## 4H-germanium, (0001) surface, 20.0 Å film, hydrogen-capped
MS2 results
remark: doubtful: it includes the strain energy of another functional's geometry
γ (relative to bulk and molecular H2): 0.223 J m-2

## diamond cubic elemental silicon, (110) surface, 15.5 Å film, hydrogen-capped
r²SCAN results
remark: doubtful: it includes the strain energy of another functional's geometry
γ (relative to bulk and molecular H2): 0.149 J m-2

## ordered Si0.5Ge0.5 in R-3m, (0001) surface, 12.9 Å film, hydrogen-capped
PBE results
γ (relative to bulk and molecular H2): 0.280 J m-2

## 2H-carborundum in P63mc, (11-20) surface, 7.7 Å film, hydrogen-capped
r²SCAN results
γ (relative to bulk and molecular H2): 0.015 J m-2

## Sn in P63/mmc, (0001) surface, 3.8 Å film, hydrogen-capped
MACE-MPA-0 (machine-learned potential) results
γ (relative to bulk and molecular H2): 0.333 J m-2

## Ge5Si in Imm2, (100) surface, 8.0 Å film, hydrogen-capped
PBE results
remark: doubtful: it includes the strain energy of another functional's geometry
γ (relative to bulk and molecular H2): 0.326 J m-2

## carbon in Fd-3m, (110) surface, 6.3 Å film, hydrogen-capped
PBE+D3(BJ) results
remark: doubtful: it includes the strain energy of another functional's geometry
γ (relative to bulk and molecular H2): -0.602 J m-2

## ordered Ge0.8Si0.2 in C2/m, (100) surface, 17.4 Å film, hydrogen-capped
PBE results
γ (relative to bulk and molecular H2): 0.425 J m-2

## GeSi5 in Imm2, (100) surface, 7.8 Å film, hydrogen-capped
PBE results
γ (relative to bulk and molecular H2): 0.169 J m-2

## SnSi2 in Imm2, (010) surface, 12.4 Å film, hydrogen-capped
PET-MAD-S 1.6 (machine-learned potential) results
γ (relative to bulk and molecular H2): 0.408 J m-2

## SnGe in F-43m, (110) surface, 6.5 Å film, hydrogen-capped
r²SCAN results
remark: doubtful: it includes the strain energy of another functional's geometry
γ (relative to bulk and molecular H2): 0.440 J m-2

## SnSi3 in R3m, (11-20) surface, 12.2 Å film, hydrogen-capped
MACE-MPA-0 (machine-learned potential) results
γ (relative to bulk and molecular H2): 0.051 J m-2